Simulation summary

We ran PBEsol on rescaled r²SCAN geometries on the V_N–S complex in WN (tungsten nitride) (Pm3̄m) (S next to 4 W and 8 N) (remark: not checked against measurements; the lowest interstitial has a host atom off its site, which may take a high barrier to reach; in the undisturbed crystal it would dissolve less, bind to vacancies more strongly and perhaps move faster) and found that its binding energy of interstitial sulfur to the vacancy excluding ZPE (positive for attraction) is 3.49 eV and its Eb(S–vacancy) for interstitial S (positive = bound, incl. r²SCAN ZPE) is 3.49 eV.